First-principles data

Formula & Space group & Functional & Magnetic moment per atom [μ_B/atom] \\
\hline
Li2Sn2S3 & C2/m, #12 & r²SCAN+rVV10 & 0.00 \\
Na2HgO2 & I4/mmm, #139 & r²SCAN+rVV10 & 0.00 \\